Calculated properties

According to PBE, a Cd substitutional on Tl (Cd_{Tl}) (next to 1 As and 3 P) in TlAlPAs in R3m, #160 (1 out of 8) has a lattice constant a of 4.145 Å, a lattice constant c of 41.30 Å, a mean distance from the doped site to its 4 nearest neighbours of 2.565 Å and a change in volume per atom of -1.139 %.
At the PBEsol level, hcp Ru in P63/mmc shows a lattice constant a of 2.690 Å and a lattice constant c of 4.251 Å. When it is measured, a = 2.7, c = 4.27 Å.
According to PBE+D3(BJ), Sc2BiSbSe4Te2 in P1 has a lattice constant a of 4.004 Å, a lattice constant b of 6.937 Å and a lattice constant c of 9.867 Å.
According to PBEsol, InGaAlN3 in Cm, #8 has a lattice constant a of 12.11 Å, a lattice constant b of 3.263 Å, a lattice constant c of 7.782 Å, a density of 5.681 g/cm³, a mean distance to the nearest neighbour of 1.943 Å and a β of the conventional cell of 105.3 °.
According to PBEsol, an O substitutional on N (O_{N}) (next to 3 Ge and 1 Sn) in SnGe2N4 in Imma, #74 (1 out of 16) has a lattice constant a of 6.005 Å, a lattice constant b of 6.138 Å, a lattice constant c of 8.519 Å, a mean distance from the doped site to its 4 nearest neighbours of 2.132 Å and a change in volume per atom of 1.557 %.
At the r2SCAN level, a Cd substitutional on Zn (Cd_{Zn}) in zincblende zinc sulfide (1 out of 16) shows a lattice constant a of 5.418 Å, a mean distance from the doped site to its 4 nearest neighbours of 2.507 Å and a change in volume per atom of 1.852 %.
According to PBEsol, a Pb substitutional on In (Pb_{In}) in PrPt4In in F-43m, #216 (1 out of 4) has a lattice constant a of 7.588 Å, a mean distance from the doped site to its 16 nearest neighbours of 3.194 Å and a change in volume per atom of 0.651 %.
According to PBEsol, Ni substituting for Ti (site 1 of 2) in BaSrTi2O6 in R3m (1 in 8) has a lattice constant a of 5.539 Å, a lattice constant c of 13.58 Å, a mean distance from the doped site to its 6 nearest neighbours of 1.919 Å and a change in volume per atom of -1.821 %.
At the PBE level, ordered NiGe0.5Si0.5 in Pmn2_1, #31 shows a lattice constant a of 3.394 Å, a lattice constant b of 5.341 Å, a lattice constant c of 5.728 Å, a density of 6.977 g/cm³, a mean distance to the nearest neighbour of 2.323 Å and a shortest distance between two atoms of 2.279 Å.
At the PBE level, a Ga substitutional on Si (Ga_{Si}) (site 7 of 13) in ordered Ge0.1875Si0.8125 in Pm, #6 (doped with 7.69% gallium) shows a lattice constant a of 6.811 Å, a lattice constant b of 3.908 Å, a lattice constant c of 13.04 Å and a change in volume per atom of 1.383 %.
According to PBE+D3(BJ), gallium(II) sulfide in P6_3mc, #186 has a lattice constant a of 3.607 Å, a lattice constant c of 30.84 Å, a density of 3.892 g/cm³, a mean distance to the nearest neighbour of 2.355 Å and a mean spacing of the layers of 7.709 Å. Experimentally, GaS (hexagonal (lamellar), P63/mmc) has a density of 3.86 g/cm³.
At the PBE level, a Cl substitutional on O (Cl_{O}) (next to 2 Si) in hafnium silicate in Cmmm, #65 (doped with 6.25% chlorine) shows a lattice constant a of 6.324 Å, a lattice constant b of 6.866 Å, a lattice constant c of 3.034 Å and a change in volume per atom of 5.345 %.